DFT results

* hydrogenated amorphous silicon carbide (a-SiC:H, 42 at.% H, Si40C44H60 cell), reaction Si-C + H2 → Si-H + H-C of one molecule with one Si-C bond, at one 2.1 Å bond picked for a low product, with the attacked Si bonded to 4 C, and the leaving C to 4 Si at angles of 98°, 109° and 128° to the bond: PBE0-D3(BJ) on r2SCAN+rVV10 geometries (remark: the glass is a bond-switching model) computed E_LUMO − E_HOMO at Γ for the starting cell without the molecule 4.32 eV, computed supercell band gap at Γ with the unreacted molecule nearby 4.34 eV, computed transition-state band gap at Γ 3.67 eV, computed Eg (supercell, Γ, product state) 4.35 eV